When an F atom (bonded to Al of the surface; F-surface Al 1.66 Å) of reacted MoF6 (split into F4Mo (on Al and O) and 2 × F (on Al)) on bare (0001) surface of α-Al2O3 (coverage = 0.73/nm2) is calculated with HSE06 ΔSCF on r2SCAN+rVV10 geometries (remark: its lab check passed, but had no case like this; other products may be lower), the F 1s core ionization energy (relative to the vacuum level of the surface with no adsorbate, calibrated using one experimental peak) is 688.79 eV.
We ran PBEsol ΔSCF on r2SCAN+rVV10 geometries on an F atom (bonded to Si of the surface) of reacted WF6 (split into F5W (on O) and F (on Si)) on non-crystalline SiO2 carrying 4.1 OH per nm² of surface (coverage = 0.69/nm2) (remark: its lab check passed, but had no case like this; one small patch, and a learned potential made the glass; the surface is metastable, as it has a lower form; other products may be lower) and found that its F 1s core ionization energy (relative to the vacuum level of the surface with no adsorbate, calibrated using one experimental peak) is 692.40 eV.